At the DFT-r2SCAN level, Ca3PtCu3 (space group C2/m) shows a ΔHf of -0.34 eV atom⁻¹.

At the r2SCAN+rVV10 level, Ca2Al(OH)6I·2H2O (space group P1) shows a ΔHf of -1.76 eV atom⁻¹.